Calculated properties

alpha-Al2O3 (R-3c), Cl dopant on an O site, charge +1 | HSE06 | distance between Cl and its 2 nearest Al neighbours 2.12 Å | harmonic chlorine–aluminum stretch constant for the 2 closest aluminum atoms 10.9 eV/Å² | 3rd to 4th shortest Cl–Al interatomic distance 2.25 Å | Cl–Al stretching force constant for the 3rd to 4th nearest Al atoms 5.7 eV/Å²
cubic AlP, Cl dopant on a P site, charge +2 | r²SCAN | distance between Cl and its 4 nearest Al neighbours 2.66 Å | harmonic chlorine–aluminum stretch constant for the 4 closest aluminum atoms -0.7 eV/Å²
wurtzite AlN, Cl dopant on a N site, charge +2 | HSE06 | distance between Cl and its 3 nearest Al neighbours 2.26 Å | harmonic chlorine–aluminum stretch constant for the 3 closest aluminum atoms 5.3 eV/Å² | Cl–Al distance (4th nearest Al atom) 2.44 Å | Cl–Al stretching force constant for the 4th nearest Al atom 1.5 eV/Å²